Experiment gives BeSiN2 (Pna21) a density of 3.24 g/cm³ (298 K, X-ray). Calculations on orthorhombic BeSiN2 (Pna21) with DFT (r2SCAN) yield a D_calc of 3.24 g/cm^3, a decomposition energy ΔEd (compound minus competing phases) of -145 meV per atom and a cohesive energy per atom of 5.90 eV/atom.
Calculations on a cubic BaF₂(111)/rhombohedral Sb₂Te₃(0001) heterostructure with r²SCAN+rVV10 with HSE06 band edges yield a valence band offset ΔEv (positive if lower in Sb₂Te₃) of -4.24 eV and a conduction band offset ΔEc (positive if lower in Sb₂Te₃) of 4.38 eV.
Calculations on tetragonal LaRuSi (P4/nmm) (partner: MgO(001)) with DFT (r2SCAN) yield a Wad on MgO(001) (r2SCAN) of 0.28 J/m2, a r2SCAN wetting ratio Wa/Wc on MgO(001) substrates of 0.33 and a r2SCAN interfacial energy with MgO(001) of 1.24 J/m2.
With r²SCAN+rVV10 with HSE06 band edges, we obtain for a tetragonal ZnF₂(100)/cubic CaTe(100) heterostructure, coincidence cell 2 a valence band offset ΔEv (positive if lower in CaTe) of -4.02 eV and a conduction band offset ΔEc (positive if lower in CaTe) of 0.105 eV.